First-principles data

Calculations on Gd3Nb2N6 (I4/mmm) with r2SCAN yield a mass density of 7.99 g/cm³, a cohesive energy E_c of 6.37 eV/atom and a density of states at the Fermi energy of 0.13 per eV per atom.
With r²SCAN+U, we obtain for CrVO3 (R-3) a mass density of 5.05 g/cm³ and a formation energy with respect to competing phases of -3 meV/atom.
Calculations on KPt2O4 (I41/a) with r2SCAN yield a mass density of 7.83 g/cm³, a cohesive energy E_c of 4.20 eV/atom and a density of states at the Fermi energy of 0.60 per eV per atom.
With r²SCAN+rVV10, we obtain for KNiCl3 (Pm-3m) a mass density of 3.13 g/cm³, a formation energy with respect to competing phases of 31 meV/atom and a cohesive energy E_c of 3.53 eV/atom.
Calculations on Fe2WO6 (I4122) with PBE yield a mass density of 1.82 g/cm³, a formation energy with respect to competing phases of 111 meV/atom and a cohesive energy E_c of 5.67 eV/atom.
Calculations on PBrCl2 (Pnma) with r²SCAN+D4 yield a mass density of 2.54 g/cm³ and a formation energy with respect to competing phases of 2 meV/atom.
With PBE+U, we obtain for MnVO4 (I41md) a mass density of 4.48 g/cm³.
With r2SCAN, we obtain for Cs2AgAuS2 (Pmma) a mass density of 5.20 g/cm³, a formation energy with respect to competing phases of 7 meV/atom and a cohesive energy E_c of 3.13 eV/atom.
Calculations on MnAs2 (I212121) with r2SCAN yield a mass density of 5.07 g/cm³, a formation energy with respect to competing phases of 150 meV/atom and a cohesive energy E_c of 3.14 eV/atom.
With r2SCAN, we obtain for Sr2CuRhO6 (I4/m) a mass density of 6.08 g/cm³, a formation energy with respect to competing phases of 25 meV/atom, a cohesive energy E_c of 4.73 eV/atom and a density of states at the Fermi energy of 0.20 per eV per atom.
With r²SCAN+D4, we obtain for NbSe2Br2 (P-1) a mass density of 5.14 g/cm³ and a formation energy with respect to competing phases of -15 meV/atom.
Calculations on Lu4Ni3O9 (P-1) with r2SCAN yield a mass density of 9.21 g/cm³, a formation energy with respect to competing phases of 119 meV/atom and a cohesive energy E_c of 6.28 eV/atom.